When GeSn2 (P-3m1, trigonal) is calculated with GGA-PBEsol (remark: doubtful: it includes the strain energy of another functional's geometry), the E_form is 0.05 eV/atom.

When Zr6CoAlSb (P-62m) is calculated with GGA-PBEsol, the E_form is -0.49 eV/atom.

When a sheet of ZrSn2S6 is calculated with GGA-PBE, the E_form is -0.73 eV/atom.

We ran PBE+rVV10L on HfNbSi6Ta (P2, monoclinic) (remark: doubtful: it includes the strain energy of another functional's geometry) and found that its E_form is -0.55 eV/atom.

When AuAg9InBi (Pm) is calculated with MACE-MPA-0 (machine-learned potential), the E_form is -0.01 eV/atom.

When RbNiFeAs2 (I-4m2) is calculated with GGA-PBE, the E_form is -0.36 eV/atom.

We ran LDA on GeSnTe4 (P-3m1, trigonal) and found that its E_form is -0.05 eV/atom.

We ran GGA-PBE on Nb4P8Pd3 (P-4m2, tetragonal) and found that its E_form is -0.53 eV/atom.

When CN4Ta2Zr3 (Amm2, orthorhombic) is calculated with GGA-PBEsol, the E_form is -1.18 eV/atom.

When GaN3ScY (Imm2, orthorhombic) is calculated with GGA-PBE (remark: doubtful: it includes the strain energy of another functional's geometry), the E_form is -1.30 eV/atom.

When BaSi2 (P6/mmm) is calculated with PET-MAD-S 1.6 (machine-learned potential), the E_form is -0.41 eV/atom. Experiment gives BaSi2 (Pnma) a formation enthalpy of -36.6 kcal/mol (298 K).

We ran PET-OMat-S (machine-learned potential) on In4S3Te3 (C2/m) (remark: doubtful: it includes the strain energy of another functional's geometry) and found that its E_form is -0.34 eV/atom.